Computed values

r2SCAN+rVV10 gives Ta2PdSe4S2 in C2/m an E_form of -0.84 eV atom⁻¹.
r2SCAN meta-GGA gives ZnPdSrSi2 in I-4m2, tetragonal an E_form of -0.58 eV atom⁻¹.
r2SCAN+rVV10 gives Cs2NbSeBr5 in I4mm an E_form of -1.51 eV atom⁻¹.
r2SCAN+U gives Pu2RbCl5 in I4/mcm, tetragonal an E_form of -2.31 eV atom⁻¹.
r2SCAN meta-GGA gives CuRh9Ta2 in P4/mmm, tetragonal an E_form of -0.41 eV atom⁻¹.
r2SCAN meta-GGA gives CrMo14V in P4/mmm, tetragonal an E_form of 0.01 eV atom⁻¹.
r2SCAN meta-GGA predicts that Ga7Ba in C2/m, monoclinic has an E_form of -0.21 eV atom⁻¹.
r2SCAN+U predicts that Y3UO7 in Cmcm has an E_form of -3.84 eV atom⁻¹.
r2SCAN meta-GGA gives K2GeSi6O15 in Cc an E_form of -2.80 eV atom⁻¹.
r2SCAN meta-GGA predicts that La2PdO5 in I4/m has an E_form of -2.46 eV atom⁻¹.
r2SCAN meta-GGA gives Y2Ni in Pnma an E_form of -0.24 eV atom⁻¹.
r2SCAN+rVV10 predicts that TmPm2K3Te6 in C2/m, monoclinic has an E_form of -1.66 eV atom⁻¹.
r2SCAN+rVV10 gives PtO2 in R-3m, rhombohedral an E_form of -0.56 eV atom⁻¹. As measured, PtO2 (phase not stated) has a formation enthalpy of -133.3 kJ/mol.
r2SCAN meta-GGA predicts that VW3Mo2 in Cmmm has an E_form of -0.06 eV atom⁻¹.
r2SCAN+rVV10 predicts that Nb2SiTe4 in P2/m, monoclinic has an E_form of -0.52 eV atom⁻¹.
r2SCAN meta-GGA gives In4ZnMg4 in I4/mmm, tetragonal an E_form of -0.07 eV atom⁻¹.
r2SCAN meta-GGA predicts that LaScZn2 in P4/mmm has an E_form of -0.34 eV atom⁻¹.
r2SCAN meta-GGA predicts that CaLaMgGa in F-43m has an E_form of -0.35 eV atom⁻¹.
r2SCAN meta-GGA predicts that Pa2N2Po in I4/mmm has an E_form of -1.70 eV atom⁻¹.
r2SCAN meta-GGA gives BaHg4F12 in Im-3m an E_form of -1.88 eV atom⁻¹.
r2SCAN+U gives VFeO4 in Pnc2, orthorhombic an E_form of -2.04 eV atom⁻¹. In experiments on VFeO4 (P-1), the formation enthalpy is -277.72 kcal/mol (298 K).
r2SCAN meta-GGA gives HgCuPbO4 in Imma, orthorhombic an E_form of -0.70 eV atom⁻¹.
r2SCAN meta-GGA predicts that Ni3BaSi2 in P63/mmc, hexagonal has an E_form of -0.49 eV atom⁻¹.
r2SCAN meta-GGA predicts that Tc2ZnSr3O9 in P-3m1, trigonal has an E_form of -2.35 eV atom⁻¹.